Calculated properties

Formula  Symmetry  Functional  Result
YIrSi  Pnma  DFT (r2SCAN)  product of resistivity and electron mean free path along the least favourable axis 38.4 ×10⁻¹⁶ Ω m²
K3NaCd2F9  P-3m1  DFT (r2SCAN)  product of resistivity and electron mean free path along the least favourable axis 270 ×10⁻¹⁶ Ω m²; degree of spin polarization of the current -100 %
Sc4Co3Au  P4/mmm  DFT (r2SCAN)  product of resistivity and electron mean free path along the least favourable axis 16.1 ×10⁻¹⁶ Ω m²; degree of spin polarization of the current 94 %
Ce3Al2I2  C2/m  r2SCAN+rVV10  product of resistivity and electron mean free path along the least favourable axis 205 ×10⁻¹⁶ Ω m²; degree of spin polarization of the current -37 %
Ca3Ni8Sn  R3m  DFT (r2SCAN)  product of resistivity and electron mean free path along the least favourable axis 25.5 ×10⁻¹⁶ Ω m²; degree of spin polarization of the current -2 %
IrCuGa2  Cmme  DFT (r2SCAN)  product of resistivity and electron mean free path along the least favourable axis 117 ×10⁻¹⁶ Ω m²
Zr3N  R-3c  DFT (r2SCAN)  product of resistivity and electron mean free path along the least favourable axis 19.2 ×10⁻¹⁶ Ω m²
Fe5Pt4Au  P4/mmm  DFT (r2SCAN)  product of resistivity and electron mean free path along the least favourable axis 14.4 ×10⁻¹⁶ Ω m²; degree of spin polarization of the current 45 %